First-principles data

[HSE06 at r2SCAN's lattice] diamond cubic Si (Fd-3m), B on Si's site next to Sb on Si's site, charge 0, C3v symmetry: mean bond length d_B–Si from the defect B to its 3 nearest Si atoms (64-atom host supercell, 1×1×1 k-mesh) = 2.076 angstrom